Simulation summary

crystal & theory & remark & binding energy of the free neutral atom to the sheet (positive if bound) [eV] \\
\hline
an adatom of Ag on free-standing monolayer 1T-HfS2 & HSE06 & depends on the cell's size; not checked against measurements & 0.92 \\
Au adatom defect in free-standing monolayer BiOCl & r2SCAN+rVV10 & depends on the cell's size; the same atoms are lower as another defect; not checked against measurements & 0.83 \\